First-principles data

Formula, Symmetry, Theory, Calculated band gap Eg [eV]
K2RuO2F4, "C2/m, no. 12", DD-r2SCANH, 5.60